Calculated properties

crystal, symmetry, system, functional, remark, result
amorphous gallium-zinc oxide (1:2 Ga:Zn), -, "O atom (bonded to 4 Zn; 2.56 Å from the defect) at an O vacancy holding two H (charge +2; as one H on metal and a hydroxyl; the missing O was bonded to 4 Zn; nearest metals Zn at 1.8 Å, Zn at 1.9 Å, Zn at 2.1 Å, Zn at 2.4 Å and Zn at 3.4 Å)", LAK on r2SCAN geometries, "such values missed their lab check; a learned potential made the glass; the sign means little, as η is near 1", ¹⁷O C_Q 1.92 MHz
the first intermediate in the aqueous cleavage of the Si-Ge bond of Si(OH)2F-GeH3 (a cluster model of SiGe) by F⁻, -, "3 further explicit waters, etchant at 1 mol/L, associative path; at this point: adduct", ωB97M-V/SMD//B3LYP-D4, -, Wiberg bond index (WBI) for the Si-Ge bond to the departing group 0.86; IAO partial charge of the central Si 1.63 e; IAO charge q(Ge) of the leaving atom 0.10 e
outward diffusion of F at the Mo(111) surface, -, "the most weakly bound atom of an adsorbed layer of 5.8 F atoms/nm² (3 per cell), with the others left on the surface, from its most stable site 2.15 to 4.3 Å deep to that up to 2.15 Å deep", rev-vdW-DF2, not checked against measurements, overall barrier height excluding zero-point energy 0.32 eV; ΔE_ZPE (transition state minus initial state) -0.02 eV; pre-exponential factor k_0 of the rate coefficient at 300 °C 7.7e+12 s⁻¹
amorphous indium-gallium oxide (1:1 In:Ga), -, "O atom (bonded to 2 In and 1 Ga; 2.91 Å from the defect) at interstitial H (charge +1; as a hydroxyl; nearest metals In at 2.6 Å, In at 2.6 Å, In at 3.0 Å, In at 3.4 Å and In at 3.4 Å)", r²SCAN, "not checked against measurements; a learned potential made the glass; without the cell's charged background, about 0.2 eV higher per unit of positive charge; with the core hole its sign may differ", initial-state O 1s core-level shift (CLS) from the mean O binding energy in the defect-free film -0.09 eV; initial-state O 1s core-level binding energy shift relative to the same atom in the defect-free structure 0.01 eV
gaseous NiO, -, name: nickel monoxide, PBE0-D3(BJ)//ωB97X-D3(BJ), a ground state's spin is unsure, adiabatic EA 1.46 eV
"Ge(111), with one H on each top Ge atom", -, "etch step (*Ge)GeH2Cl → *GeH + GeHCl(g) (GeHCl leaving), 1.25 nm² cell", r2SCAN+rVV10, -, "r(Ge–H) (newly formed bond, product) 1.54 Å"
tetragonal strontium titanate, -, "Ru(Ti) defect, charge +2, spin 1, about C1 symmetry, nucleus: Sr with 12 O at 2.65 to 2.86 Å, 3.4 Å from the atom with the most spin", PBEsol on HSE06 geometries, some of the distortion may be the host's own, ⁸⁷Sr quadrupolar coupling constant C_Q 10.2 MHz; atomic spin population (Voronoi partitioning) 0.004 electrons
zinc-blende gallium arsenide, No. 216, "Si(As)-Ga(As), charge 0, spin 1/2, about C1 symmetry, nucleus: Ga with 3 Ga at 2.39 to 2.52 Å, part of the defect and with the most spin", DD-PBE0 on HSE06 geometries, "sensitive to the k-mesh; rough, as it's sensitive to the k-mesh; the isotropic part lacks core polarization", "Fermi contact term for ⁶⁹Ga -67.7 MHz; b(⁶⁹Ga) (axial hf term, A∥ = a + 2b) 67.6 MHz"
one adsorbed Ag atom on the bare (110) surface of RuO2, -, -, transition-state theory on RPBE with rev-vdW-DF2's prefactor, "the same calculation in r2SCAN+rVV10 missed its lab check on barriers; the search for paths was incomplete; the slab's magnetism may be an artefact; the prefactor is assumed, and may be tenfold off", "surface-diffusion hop rate per path, second-lowest-barrier direction, 25 °C 1.4e+07 s⁻¹; surface-diffusion hop rate per path, second-lowest-barrier direction, 100 °C 1.6e+08 s⁻¹; surface-diffusion hop rate per path, second-lowest-barrier direction, 250 °C 2.6e+09 s⁻¹; surface-diffusion hop rate per path, second-lowest-barrier direction, 400 °C 1.2e+10 s⁻¹"
monoclinic HfO2, P21/c, "Sr on Hf's site next to Zr on Hf's site, charge -1, spin 1/2, about C1 symmetry, nucleus: Hf with 7 O at 2.04 to 2.21 Å, 3.09 Å from the atom with the most spin", HSE, the isotropic part lacks core polarization, principal component of A(¹⁷⁷Hf) with the smallest absolute value -6.33 MHz; ¹⁷⁷Hf A-tensor eigenvalue of intermediate magnitude -6.42 MHz; largest-magnitude principal value of the ¹⁷⁷Hf hyperfine tensor -7.25 MHz
Si2N2O, Cmc21, "Al on Si's site next to O on N's site, charge +1, spin 1/2, about C1 symmetry, nucleus: O with 2 Si at 1.60 to 1.64 Å, 2.65 Å from the atom with the most spin", HSE, -, principal component of A(¹⁷O) with the smallest absolute value -5.83 MHz; oxygen-17 hyperfine interaction tensor eigenvalue with the middle absolute value -5.85 MHz; principal component of A(¹⁷O) with the largest absolute value -21.1 MHz; core spin-polarisation contribution to A_iso(¹⁷O) 3.88 MHz
gas-phase reaction Ru(Me-amd)2(CO)2 → Ru(Me-amd)2(CO) + CO, -, "Me-amd: N,N'-dimethylacetamidinate", a collision-limit estimate on ωB97M-V//PBE0-D3(BJ) with Lindemann falloff, not checked against measurements, upper-limit log10 k (k in s⁻¹) at 300 °C with 100 Pa of N2 as bath gas 3.6